Calculated properties

Q: What does DD-PBE0 on HSE06 geometries give for a vanadium dopant on a Si site in 4H-SiC (4H polytype, charge 0, spin 1/2, on the quasi-cubic site of Si, about Cs symmetry, nucleus: Si with 4 C at 1.87 to 1.89 Å, 3.09 Å from the atom with the most spin, mean of 2 alike, the higher in isotropic coupling's size of 2 such) (remark: the isotropic part lacks core polarization)?
A: The isotropic ²⁹Si hyperfine coupling a is -24.5 MHz and the axial ²⁹Si hyperfine coupling b (A∥ = a + 2b) is -1.49 MHz.